Calculations on ZrTiSi2O8 [P1] with PBE yield an enthalpy of mixing ΔH_mix from the C2 end members TiSiO4 and ZrSiO4 of 3.420 meV atom⁻¹.